{"formula": "amorphous Al3O3N", "case": "reaction Al-O + HCl → Al-Cl + H-O of one molecule with one Al-O bond, at one 1.72 Å bond picked as typical, with the attacked Al bonded to 3 O and 1 N, and the leaving O to 3 Al at angles of 109° and 144° to the bond, before the molecule comes", "xc": "r2SCAN+rVV10", "remark": "a learned potential made the glass", "Bader charge of the attacked Al [e]": 2.46, "Bader charge of the leaving O [e]": -1.67}
{"formula": "a-LaAlO3", "case": "reaction Al-O + NH3 → Al-NH2 + H-O of one molecule with one Al-O bond, at one 1.81 Å bond picked as typical, with the attacked Al bonded to 4 O, and the leaving O to 2 Al and 2 La at angles of 94°, 97° and 158° to the bond, with the molecule beside it, before it reacts", "xc": "r2SCAN+rVV10", "remark": "a learned potential made the glass; other bonds change too", "Bader charge of the attacked Al [e]": 2.46, "Bader charge of the leaving O [e]": -1.61, "Bader charge of the molecule's N [e]": -1.43, "Bader charge of the transferred H [e]": 0.45}